Formula; Symmetry; System; Method; Remark; Result
Cr/Al(111) (single adatom, B step, triangular microfacet); -; -; RPBE; "the same calculation in r2SCAN+rVV10 missed its lab check on metal adatoms; the adatom is metastable, as it's lower once it enters or rearranges the surface"; step-foot adsorption energy, E_ads = E(slab+atom) − E(slab) − E(atom) -2.546 eV
α-cristobalite SiO2(101) with a single-silanol density of 4.9 nm⁻²; -; "reaction O-AlEt2* + N2O → O-AlEt(OEt)* + N2 (oxidant's insertion; following O-H* + AlEt3 → O-AlEt2* + C2H6; the grafted Al is bonded to one O and one OH of the surface), A_cell = 1.63 nm²"; r2SCAN+rVV10; -; "calculated thin-slab E_g including surface states prior to reaction 4.27 eV; calculated thin-slab band gap including surface states at the transition state 1.88 eV"
MgO; Fm-3m; Ga on Mg's site next to N on O's site, charge 0; r²SCAN; such values missed their lab check; "ΔE_B(O 1s) relative to the perfect crystal (initial state, mean of 4 atoms 2.4 Å from the defect centre) 0.34 eV; initial-state O 1s core-level binding energy shift relative to the pristine crystal for an atom 3.1 Å from the defect center 0.50 eV"
the transition state of the gas-phase silylation Ir(acac)3 + SiH4 → Ir(SiH3)(acac)2 + Hacac; -; "singlet path; Hacac: acetylacetone (enol), acac: acetylacetonate"; ωB97X-D3(BJ); -; "length of the Ir-O bond being cleaved 2.03 Å; Ir-O Mayer bond order (breaking bond) 0.61; length of the H-Si bond being cleaved 1.90 Å; H-Si Mayer bond order (breaking bond) 0.24; length of the developing iridium–silicon bond 2.39 Å; Mayer bond order (MBO) of the Ir–Si bond being formed 0.87"